Crystal, System, Theory, EA [eV]
Al4Se3S, sheet, DFT (PBEsol), 4.12